Computed values

Y2MnSi2 (C2/m, #12) by r²SCAN → Bader partial charge averaged over Y sites 1.54 e, Bader partial charge averaged over Mn sites 0.03 e, Bader partial charge averaged over Si sites -1.56 e